First-principles data

KCuO (space group I4/mmm), +3% biaxial strain in the (001) plane
functional: HSE06
remark: without LO-TO splitting
maximum zone-center phonon frequency (no LO-TO splitting): 577 1/cm

CaMgS2 (space group Cmcm)
functional: LDA
ΔEf: -1.88 eV/atom

trigonal BaSi2 (space group P-3m1), +2.4% uniaxial strain along [0001], other dimensions held
functional: HSE06
remark: doubtful
energy relative to the unstrained structure: 3.797 meV/atom

Ga4Ti2Y (space group I4/mmm)
functional: PET-OMAD-S (machine-learned potential)
ΔEf: -0.60 eV/atom